Computed values

[r2SCAN+rVV10] ULi2GeTe4 (P2/m): electron effective mass m* = 4.20 m0
[r2SCAN+U] MoGaMgO4 (Imma): electron effective mass m* = 0.47 m0